Calculated properties

| formula | system | functional | remark | C_Q (e²qQ/h) of ⁷¹Ga [MHz] | electric field gradient asymmetry parameter |
|---|---|---|---|---|---|
| amorphous In-Ga-Zn oxide (In:Ga:Zn = 1:2:1) | Ga atom (bonded to 4 O; 3.64 Å from the defect) at an O vacancy (charge 0; the missing O was bonded to 1 In and 2 Ga; nearest metals Ga at 1.4 Å, Ga at 1.5 Å, In at 3.3 Å, In at 3.4 Å and Ga at 3.5 Å) | DFT-r2SCAN | such values missed their lab check; a learned potential made the glass; includes a lasting rearrangement of the glass | -23.7 | 0.52 |
| amorphous gallium zinc oxide with an atomic Ga:Zn ratio of 2:1 | Ga atom (bonded to 4 O; 3.59 Å from the defect) at an O vacancy holding two H (charge +2; as one H on metal and a hydroxyl; the missing O was bonded to 2 Ga and 1 Zn; nearest metals Ga at 1.8 Å, Ga at 1.9 Å, Zn at 3.2 Å, Ga at 3.4 Å and Ga at 3.5 Å) | DFT-r2SCAN | such values missed their lab check; a learned potential made the glass | 5.8 | 0.59 |